Computed values

At the B2GP-PLYP-D3(BJ)//ωB97X-D3(BJ) level, the gas-phase dissociative ionization e⁻ + InF3(SMe2) → InF2(SMe2)⁺ + F + 2 e⁻ (remark: not checked against measurements) shows an Eth (thermochemical, 0 K) of 11.93 eV.

At the ωB97M-V//ωB97X-D3(BJ) level, gas-phase Rh(CO)2⁺ production via e⁻ + Rh(CO)3 → Rh(CO)2⁺ + CO + 2e⁻ (remark: not checked against measurements; a ground state's spin is unsure) shows an Eth (thermochemical, 0 K) of 8.91 eV.

At the ωB97M-V//ωB97X-D3(BJ) level, the electron-attachment-induced fragmentation of vapor-phase AsHCl2 into AsCl2⁻ and neutral H (remark: not checked against measurements; a ground state's spin is unsure) shows an Eth (thermochemical, 0 K) of 0.97 eV.

At the ωB97M-V//ωB97X-D3(BJ) level, the gas-phase dissociative ionization e⁻ + CoMe(CO)2 → CoMe(CO)⁺ + CO + 2 e⁻ (remark: not checked against measurements; unsure, as CCSD(T) disagrees) shows an Eth (thermochemical, 0 K) of 8.48 eV.

According to B2GP-PLYP-D3(BJ)//ωB97X-D3(BJ), the gas-phase dissociative ionization e⁻ + GaH3 → GaH2 + H⁺ + 2 e⁻ (remark: not checked against measurements) has an Eth (thermochemical, 0 K) of 16.93 eV.

According to r²SCAN-D4//ωB97X-D3(BJ), the CH3⁺ + CF3O + 2e⁻ fragmentation channel of gas-phase CF3OCH3 under electron impact (parent molecule: methyl trifluoromethyl ether) has an Eth (thermochemical, 0 K) of 13.91 eV.

According to CCSD(T)//ωB97X-D3(BJ), Ir(SiH3)(CO)2⁻ formation through loss of neutral CO in DEA to gaseous Ir(SiH3)(CO)3 (remark: not checked against measurements) has an Eth (thermochemical, 0 K) of -0.21 eV.

According to CCSD(T)//ωB97X-D3(BJ), the gas-phase ion-pair formation e⁻ + NHtBu → tBu⁺ + NH⁻ + e⁻ (parent molecule: tert-butylaminyl radical) (remark: not checked against measurements) has an Eth (thermochemical, 0 K) of 9.79 eV.

At the PBE0-D3(BJ)//ωB97X-D3(BJ) level, the gas-phase dissociative electron attachment e⁻ + SeH(NMe2) → Se(NMe2)⁻ + H (remark: not checked against measurements) shows an Eth (thermochemical, 0 K) of 1.30 eV.

According to CCSD(T)//ωB97X-D3(BJ), the gas-phase dissociative electron attachment e⁻ + CrMe2 → CrMe⁻ + CH3 (remark: not checked against measurements; spin-contaminated) has an Eth (thermochemical, 0 K) of 1.52 eV.

According to B2GP-PLYP-D3(BJ)//ωB97X-D3(BJ), the gas-phase dissociative ionization e⁻ + GeMeI3 → GeMeI2⁺ + I + 2 e⁻ (remark: not checked against measurements) has an Eth (thermochemical, 0 K) of 9.78 eV.

At the r²SCAN-D4//ωB97X-D3(BJ) level, the gas-phase dissociative electron attachment e⁻ + CH2NMe2 → NMe2 + CH2⁻ (parent molecule: dimethylaminomethyl radical) (remark: not checked against measurements) shows an Eth (thermochemical, 0 K) of 3.29 eV.

According to B2GP-PLYP-D3(BJ)//ωB97X-D3(BJ), the gas-phase dissociative electron attachment e⁻ + GaMeEt → GaMe + C2H5⁻ (remark: not checked against measurements) has an Eth (thermochemical, 0 K) of 1.54 eV.

According to ωB97M-V//ωB97X-D3(BJ), gas-phase RuH⁺ production via e⁻ + RuH(PF3) → RuH⁺ + PF3 + 2e⁻ (remark: not checked against measurements; a ground state's spin is unsure) has an Eth (thermochemical, 0 K) of 10.16 eV.

According to r²SCAN-D4//ωB97X-D3(BJ), the gas-phase dissociative ionization e⁻ + Ru(C2H4)(CO)3 → Ru(CO)3⁺ + C2H4 + 2 e⁻ (remark: not checked against measurements) has an Eth (thermochemical, 0 K) of 9.30 eV.

At the PBE0-D3(BJ)//ωB97X-D3(BJ) level, the gas-phase dissociative electron attachment e⁻ + AlMe2(nPr) → AlMe(nPr) + CH3⁻ (remark: not checked against measurements) shows an Eth (thermochemical, 0 K) of 3.46 eV.

According to r²SCAN-D4//ωB97X-D3(BJ), the gas-phase dissociative ionization e⁻ + SbOF2 → SbOF⁺ + F + 2 e⁻ (remark: not checked against measurements) has an Eth (thermochemical, 0 K) of 13.41 eV.

According to B2GP-PLYP-D3(BJ)//ωB97X-D3(BJ), the gas-phase dissociative electron attachment e⁻ + TiCpCl → TiCl⁻ + Cp (remark: not checked against measurements) has an Eth (thermochemical, 0 K) of 3.58 eV.

According to PBE0-D3(BJ)//ωB97X-D3(BJ), H⁻ production by DEA to gas-phase SnH(OH)2 with Sn(OH)2 as the neutral fragment (remark: not checked against measurements) has an Eth (thermochemical, 0 K) of 0.34 eV.

According to CCSD(T)//ωB97X-D3(BJ), the gas-phase dissociative ionization e⁻ + ZnHF → ZnF⁺ + H + 2 e⁻ (remark: not checked against measurements) has an Eth (thermochemical, 0 K) of 12.82 eV.

According to r²SCAN-D4//ωB97X-D3(BJ), the gas-phase dissociative ionization e⁻ + Hf(MeCp)Me(OMe) → HfMe(OMe) + MeCp⁺ + 2 e⁻ (remark: not checked against measurements; a ground state's spin is unsure) has an Eth (thermochemical, 0 K) of 12.49 eV.

According to B2GP-PLYP-D3(BJ)//ωB97X-D3(BJ), the gas-phase dissociative ionization e⁻ + B(SiMe3)Cl2 → B(SiMe3)Cl + Cl⁺ + 2 e⁻ (remark: not checked against measurements) has an Eth (thermochemical, 0 K) of 17.93 eV.

At the ωB97M-V//ωB97X-D3(BJ) level, the SiH3⁺ + NbF4 + 2e⁻ fragmentation channel of gas-phase Nb(SiH3)F4 under electron impact (remark: not checked against measurements) shows an Eth (thermochemical, 0 K) of 9.73 eV.

According to B2GP-PLYP-D3(BJ)//ωB97X-D3(BJ), the gas-phase dissociative ionization e⁻ + MgEt2 → MgEt⁺ + C2H5 + 2 e⁻ (remark: not checked against measurements) has an Eth (thermochemical, 0 K) of 8.66 eV.